Simulation summary

| crystal | space group | functional | formation enthalpy [eV per atom] |
|---|---|---|---|
| CaZr₂Pt₂ | I4/mmm | MS1 | -0.90 |